| Formula | System | Functional | Remark | Result |
|---|---|---|---|---|
| α-cristobalite SiO2(101) with 4.9 single silanols per nm² | C atom (in a molecule with no bond to the surface; bonded to 2 H, C and Ru; one of 2 alike) of intact adsorbed (2,4-dimethylpentadienyl)(ethylcyclopentadienyl)ruthenium, coverage 0.61 per nm² | HSE06 ΔSCF on r²SCAN+rVV10 geometries | its lab check passed, but had no case like this | core-level C 1s binding energy (from the vacuum level of the adsorbate-free surface, calibrated to one measured line) 289.18 eV |
| the gas-phase reaction MoOF4 + Si(OH)(CH3)(OSiH3)2 → MoO(OSi(CH3)(OSiH3)2)F3 + HF | second reactant: a molecular model of a silanol beside a methyl; surface modeled: a low-k organosilicate | ωB97M-V//ωB97X-D3(BJ) | not checked against measurements; the new group bends back onto the metal, which a surface may not allow | reaction enthalpy at 298 K -20.0 kJ/mol; Gibbs energy of reaction at 100 °C and 1 bar 1.2 kJ/mol; Gibbs energy of reaction at 200 °C and 1 bar 6.9 kJ/mol; Gibbs energy of reaction at 300 °C and 1 bar 12.3 kJ/mol; Gibbs energy of reaction at 400 °C and 1 bar 17.7 kJ/mol |
| isolated O⁰–Sr⁰ atom pair | lowest electronic state found, classical scattering by the repulsive part of the potential, by centre-of-mass energy | scalar-relativistic ωB97M-V | not checked against measurements | momentum-transfer cross section (at 100 eV) 2.62 Å²; momentum-transfer cross section (at 300 eV) 1.60 Å²; momentum-transfer cross section (at 1000 eV) 0.770 Å²; momentum-transfer cross section (at 3000 eV) 0.342 Å² |
| vacancy–hydrogen complex with two H in one V_O in low-density amorphous InGaZnO₄ (5.24 g/cm³) | 8 sampled sites that can trap electrons, Fermi level at the conduction band minimum | DD-PBE0 | a learned potential made the glass; not checked against measurements | share of sites whose stable charge is 0 75 %; share of sites whose stable charge is +1 12 %; share of sites whose stable charge is +2 12 % |
| superlattice built from repeated rutile TiO₂/HfO₂ (001) bilayers | 1 and 3 cation planes in turn, stress-free, space group Cmmm, the ideal rutile cell's axes a ≤ b | GGA-PBEsol | the same calculation in r2SCAN+rVV10 missed its lab check; undoped rutile TiO2 comes out much too soft | soft-mode frequency along a 169 cm-1; soft-mode frequency along b 169 cm-1; soft-mode frequency along c 82 cm-1; soft-mode share of the ionic permittivity along a 0.36; soft-mode share of the ionic permittivity along b 0.36; soft-mode share of the ionic permittivity along c 0.32 |
| amorphous In-Zn oxide (In:Zn = 1:3) | Zn atom (bonded to 4 O; to 3 O without the defect; 2.60 Å from the defect) at an O vacancy holding two H (charge +2; as one H on metal and a hydroxyl; the missing O was bonded to 2 In and 2 Zn; nearest metals Zn at 1.8 Å, Zn at 2.3 Å, In at 2.5 Å, In at 2.6 Å and Zn at 2.8 Å) | r2SCAN meta-GGA | such values missed their lab check; a learned potential made the glass | quadrupole coupling C_Q of ⁶⁷Zn 39.6 MHz; field-gradient asymmetry η 0.14 |
| gaseous NH2F | name: fluoroamine | binary-encounter-Bethe (BEB) theory on Hartree-Fock orbitals with an ωB97M-V threshold | not checked against measurements | total electron-impact ionization cross section at 100 eV 3.55 Å²; total electron-impact ionization cross section at 200 eV 3.15 Å²; total electron-impact ionization cross section at 500 eV 2.02 Å²; total electron-impact ionization cross section at 1000 eV 1.27 Å² |
| one added water molecule (whole or as two hydroxyls) in amorphous Ga2O3 | at a site beside a void where it rests at charge 0 as two hydroxyls, with O bonded to Ga at 1.90 Å, Ga at 1.92 Å, and O bonded to Ga at 1.87 Å, Ga at 2.25 Å | HSE06 hybrid DFT | a learned potential made the glass; not checked against measurements, and a related check on crystals missed; one site in one model | energy as two hydroxyls less that as the whole molecule -0.27 eV |
| gas-phase dissociative electron attachment e⁻ + BCl3(NMe3) → BCl3⁻ + NMe3 | - | ωB97M-V//ωB97X-D3(BJ) | not checked against measurements | thermochemical threshold energy at 0 K 0.93 eV |
| HF adsorbate on Si(111) with a complete Si–F termination layer | coverage 0.87 per nm², intact | r²SCAN+rVV10 | an idealized termination | vacuum level shift on adsorption -0.19 eV |
| gaseous trihydrido(trimethylamine)aluminium (AlH3(NMe3)) | C atom (bonded to 3 H and N; one of 3 alike), isolated molecule | HSE06 ΔSCF on r²SCAN+rVV10 geometries | its lab check passed, but lacked some of these elements | core-level C 1s binding energy (from the vacuum level, calibrated to one measured line) 292.15 eV; core-level C 1s binding-energy shift (relative to C bonded to 4 H in gaseous CH4) 1.31 eV |
| gas-phase dissociative ionization e⁻ + IrCp(PF3) → IrCp⁺ + PF3 + 2 e⁻ | - | r²SCAN-D4//ωB97X-D3(BJ) | not checked against measurements; a ground state's spin is unsure | thermochemical threshold energy at 0 K 9.67 eV |